Calculated properties

Vacancy-assisted La migration in nickel monosilicide (Pnma) (Si sublattice, paired with V_Si, lattice parameters b < a < c, rich limits at the elemental references or the onset of spontaneous vacancy formation, other compounds not considered) was studied in RPBE on r2SCAN geometries (remark: the same calculation in r2SCAN missed its lab check; may not be converged with the cell's size; an upper bound; diffusion in real samples may be far faster), where its activation energy of diffusion with equilibrium vacancies, Ni-rich equals 0.22 eV and its activation energy of diffusion with equilibrium vacancies, Si-rich equals 1.15 eV.
Within PBEsol on r2SCAN geometries, vacancy-assisted Ga migration in osmium (P6₃/mmc) (replacing osmium, with an osmium-site vacancy as its partner) (remark: the same calculation in r2SCAN missed its lab check on differences between solutes) is found to have an Ea for diffusion, equilibrium cv of 6.03 eV and a Q at fixed vacancy concentration of 2.55 eV.
V migration by the vacancy mechanism in Nb4N3 (I4/mmm) (on Nb's site, paired with a vacancy of Nb, rich limits set by the pure elements or spontaneous vacancies, ignoring other compounds) was studied in r²SCAN (remark: this method missed its lab check; diffusion in real samples may be far faster), where its activation energy of diffusion with equilibrium vacancies, Nb-rich equals 4.95 eV and its activation energy of diffusion with equilibrium vacancies, N-rich equals 3.32 eV.
Within PBEsol on r2SCAN geometries, vacancy-assisted Ca migration in Ni-Al compound Ni₂Al₃ (P3̄m1) (Al sublattice, paired with V_Al, rich limits at the elemental references or the onset of spontaneous vacancy formation, other compounds not considered) (remark: the same calculation in r2SCAN missed its lab check; diffusion in real samples may be far faster) is found to have an activation energy of diffusion with equilibrium vacancies, Ni-rich of 2.57 eV and an activation energy of diffusion with equilibrium vacancies, Al-rich of 3.60 eV.
Vacancy-assisted Hf migration in Sc-Al compound ScAl (Pm3̄m) (Sc sublattice, paired with V_Sc, rich limits at the elemental references or the onset of spontaneous vacancy formation, other compounds not considered) was studied in optB86b-vdW on r2SCAN geometries (remark: the same calculation in r2SCAN missed its lab check; the whole cell distorts, so it may depend on the cell's size; diffusion in real samples may be far faster), where its activation energy of diffusion with equilibrium vacancies, Sc-rich equals 2.78 eV and its activation energy of diffusion with equilibrium vacancies, Al-rich equals 1.83 eV.
Rh vacancy diffusion in rhodium monosilicide (Pnma) (matrix self-diffusion, conventional cell b < a < c, Δμi ≤ 0 and vacancy E_f ≥ 0 as the only bounds on the rich limits, no limits from other compounds) was studied in r²SCAN (remark: this method missed its lab check; diffusion in real samples may be far faster), where its activation energy of diffusion with equilibrium vacancies, Rh-rich equals 5.78 eV and its activation energy of diffusion with equilibrium vacancies, Si-rich equals 4.09 eV.
Within r²SCAN, vacancy-assisted Y migration in vanadium aluminium carbide (P6₃/mmc) (replacing aluminum, with an aluminum-site vacancy as its partner) (remark: this method missed its lab check; an upper bound; diffusion in real samples may be far faster) is found to have a Q with thermal equilibrium vacancies (relative to bulk Al) of 3.48 eV.
Within optB86b-vdW on r2SCAN geometries, Ru migration by the vacancy mechanism in NbAl3 (I4/mmm) (starting from Ru on Al's site and a vacancy of Al, whose lowest pair has Ru moved to Nb's site, rich limits set by the pure elements or spontaneous vacancies, ignoring other compounds) (remark: the same calculation in r2SCAN missed its lab check; diffusion in real samples may be far faster) is found to have an activation energy of diffusion with equilibrium vacancies, Nb-rich of 2.72 eV and an activation energy of diffusion with equilibrium vacancies, Al-rich of 3.28 eV.
Vacancy-assisted In migration in ruthenium monoaluminide (Pm3̄m) (Ru sublattice, paired with V_Ru, rich limits at the elemental references or the onset of spontaneous vacancy formation, other compounds not considered) was studied in r²SCAN (remark: this method missed its lab check; an upper bound; diffusion in real samples may be far faster), where its activation energy of diffusion with equilibrium vacancies, Ru-rich equals 3.92 eV and its activation energy of diffusion with equilibrium vacancies, Al-rich equals 2.50 eV.
Within PBEsol on r2SCAN geometries, vacancy-assisted Ge migration in titanium monosilicide (Pnma) (Si-site substitution plus Si vacancy, b < c < a cell convention, element-rich limits at the elemental phases or spontaneous vacancy onset, ignoring other compounds) (remark: the same calculation in r2SCAN missed its lab check; diffusion in real samples may be far faster) is found to have an activation energy of diffusion with equilibrium vacancies, Ti-rich of 4.14 eV and an activation energy of diffusion with equilibrium vacancies, Si-rich of 5.85 eV.
Vacancy-assisted Mn migration in hafnium diboride (P6/mmm) (Hf sublattice, paired with V_Hf, rich limits at the elemental references or the onset of spontaneous vacancy formation, other compounds not considered) was studied in optB86b-vdW on r2SCAN geometries (remark: the same calculation in r2SCAN missed its lab check; may not be converged with the cell's size; diffusion in real samples may be far faster), where its activation energy of diffusion with equilibrium vacancies, Hf-rich equals 10.01 eV and its activation energy of diffusion with equilibrium vacancies, B-rich equals 6.89 eV.
Nb migration by the vacancy mechanism in Ti2AlC (P63/mmc) (on Al's site, paired with a vacancy of Al) was studied in RPBE on r2SCAN geometries (remark: the same calculation in r2SCAN missed its lab check; an upper bound; diffusion in real samples may be far faster), where its Q with thermal equilibrium vacancies (relative to bulk Al) equals 3.33 eV.
Within PBEsol on r2SCAN geometries, vacancy-assisted La migration in copper dialuminide (I4/mcm) (Al sublattice, paired with V_Al, rich limits at the elemental references or the onset of spontaneous vacancy formation, other compounds not considered) (remark: the same calculation in r2SCAN missed its lab check; an upper bound; diffusion in real samples may be far faster) is found to have an activation energy of diffusion with equilibrium vacancies, Cu-rich of 1.72 eV and an activation energy of diffusion with equilibrium vacancies, Al-rich of 1.98 eV.
Within optB86b-vdW on r2SCAN geometries, vacancy-assisted Cr migration in iridium monosilicide (Pnma) (Ir sublattice, paired with V_Ir, lattice parameters b < a < c, rich limits at the elemental references or the onset of spontaneous vacancy formation, other compounds not considered) (remark: the same calculation in r2SCAN missed its lab check; diffusion in real samples may be far faster) is found to have an activation energy of diffusion with equilibrium vacancies, Ir-rich of 4.38 eV and an activation energy of diffusion with equilibrium vacancies, Si-rich of 3.08 eV.
Within r²SCAN, K migration by the vacancy mechanism in NbN (P-6m2) (on Nb's site, paired with a vacancy of Nb, rich limits set by the pure elements or spontaneous vacancies, ignoring other compounds) (remark: this method missed its lab check; a structure wasn't relaxed in its final electronic state; diffusion in real samples may be far faster) is found to have an activation energy of diffusion with equilibrium vacancies, Nb-rich of 5.94 eV and an activation energy of diffusion with equilibrium vacancies, N-rich of 3.29 eV.
Within r²SCAN, vacancy-assisted Fe migration in tungsten monocarbide (P6̄m2) (C sublattice, paired with V_C, rich limits at the elemental references or the onset of spontaneous vacancy formation, other compounds not considered) (remark: this method missed its lab check; an upper bound; a lower path may be missing; diffusion in real samples may be far faster) is found to have an activation energy of diffusion with equilibrium vacancies, W-rich of 4.30 eV and an activation energy of diffusion with equilibrium vacancies, C-rich of 4.76 eV.